Simulation summary

Q: What does r2SCAN give for SrCaAg2F6 in P21/c?
A: The electric field gradient Vzz at Ca is 1.74 ×10²¹ V/m², the asymmetry parameter of the electric field gradient at Ca is 0.19, the absolute value of the nuclear quadrupole coupling constant of calcium is 1.72 MHz and the highest Ca NQR frequency is 0.366 MHz.